Simulation summary

gas-phase dissociation Ru(CO)4(NMe3)⁻ (in loosely held pieces) → Ru(CO)4⁻ + NMe3 / ωB97M-V//ωB97X-D3(BJ) (remark: not checked against measurements) / dissociation energy at 0 K 0.20 eV
(2×1) Si(100) with H on every dimer atom, one each, etch step (*Si)2(*SiH)GeF + HF(g) → (*Si)2GeF2 + *SiH2 (HF breaking the Ge-Si dimer bond; Ge in place of the reacting Si atom), simulation cell with a 1.18 nm² cross-section parallel to the surface / ωB97M-V//r2SCAN+rVV10 with a CCSD(T) cluster correction (remark: r2SCAN+rVV10 missed its lab check on barriers) / activation energy from the adsorbed state 1.86 eV / transition state energy with respect to the separated reactants 1.44 eV / barrier height for the reverse reaction 2.08 eV
B atom at the [12̄10]-axis symmetric tilt grain boundary on the (101̄1) plane of hcp Ru, one Ru atom replaced by solute per 0.66 nm² of GB, 1.9 Å from the boundary plane / r²SCAN (remark: this method missed its lab check) / solute binding energy relative to an interstitial site in bulk Ru, negative if bound 0.70 eV
TaC [Fm-3m], cleavage on the (110) plane, cut between atomic planes 1.58 Å apart, with Ta and C outermost on both sides / PBEsol on rescaled r2SCAN geometries (remark: not checked against measurements; may be of another magnetic state; may depend on the slab's thickness) / relaxed cleavage energy (sum over both faces, 1×1 cell) 7.22 J/m²